Computed values

crystal  symmetry  case  method  remark  result
OsV5  Cmmm  -  MACE-MPA-0 (machine-learned potential)  -  lowest q = 0 optical phonon frequency ν_opt (minus sign if imaginary) 169.7 1/cm
V2HfO4  Imma  -  GGA-PBEsol  -  speed of sound (longitudinal, polycrystalline) 6.324 km/s; shear sound speed (polycrystalline) 2.973 km/s; Θ_D (elastic) 463.1 K
InAlTe2  C2/m  -  DFT-LDA  -  V/N 34.6 Å^3/atom
MgCu2Se2  P-3m1  -  GW (G0W0 from HSE06)  -  calculated VBM–CBM gap 1.43 eV
CoAuP  P4/nmm  -  PET-OMat-S (machine-learned potential)  -  lowest q = 0 optical phonon frequency ν_opt (minus sign if imaginary) 15.87 1/cm
Mo8Ta  I4/mmm  at 4.5 GPa  HSE  without LO-TO splitting  highest-frequency Γ mode without LO–TO splitting 301 1/cm
Sr2LiAsO  P4/mmm  -  SevenNet-0+D3(BJ) (machine-learned potential)  -  lowest q = 0 optical phonon frequency ν_opt (minus sign if imaginary) 54.22 1/cm
AgZn2Lu3Li3  P-62m  -  HSE  -  density of states N(E) averaged over approximately E_F ± 0.4 eV 0.614 states/eV per atom; highest Γ-point phonon frequency of the simulation cell 394.3 1/cm; E_mix (ref. LiLuZn and LiLuAg, both P-62m) -2.763 meV atom⁻¹